MgPd2As [Fm-3m] by DFT-LDA → volume 15.0 Å3/atom
KCuAl2Se4 [I-4] by LC-ωPBE → volume 24.8 Å3/atom
AlB2P3 [P3m1] by GGA-PBEsol → volume 14.2 Å3/atom
Ti3Mo2 [R-3m], -1% biaxial strain in the (0001) plane by optB88-vdW → volume 16.0 Å3/atom
Pt5AlGe [P4/mmm] by optB88-vdW → volume 16.2 Å3/atom
zinc-blende GaSb [F-43m], -1% biaxial strain in the (001) plane by GGA-PBEsol → volume 28.2 Å3/atom
Zr2Zn3Ga [Pmm2] by DFT-LDA → volume 16.2 Å3/atom
As4O2Se3S [P1] by r2SCAN+D3(BJ) → volume 21.8 Å3/atom